{"compound": "W2O7", "space_group": "I-4", "system": "(112) surface", "method": "r2SCAN meta-GGA", "remark": "may be polar", "γ_surf [J/m²]": 0.8}
{"compound": "Cu8Pt", "space_group": "I4/mmm, #139", "system": "(301) facet, slab: large", "method": "r2SCAN meta-GGA", "r2SCAN-calculated hydrogen adsorption energy ΔE_H [eV]": -0.42, "r2SCAN-calculated sulfur adsorption energy ΔE_S [eV]": -1.20, "r2SCAN adsorption energy of H relative to that of S [eV]": 0.77}